Simulation summary

According to PET-OMat-S (machine-learned potential), Zr2SnN in R3m has an elastic constant C44 of 82.41 GPa, a Poisson's ratio (Hill average) of 0.285, a longitudinal speed of sound in a polycrystal of 5.531 km/s, a transverse speed of sound in a polycrystal of 3.030 km/s and an elastic Debye temperature of 388.1 K.

At the MACE-MPA-0 (machine-learned potential) level, Mn2FeIn in P4/mmm (remark: doubtful: it relaxed to a cell whose proportions differ from the given one's by over 8%) shows an elastic constant C44 of 89.09 GPa, a Poisson's ratio (Hill average) of 0.269, a longitudinal speed of sound in a polycrystal of 4.853 km/s, a transverse speed of sound in a polycrystal of 2.730 km/s and an elastic Debye temperature of 368.7 K.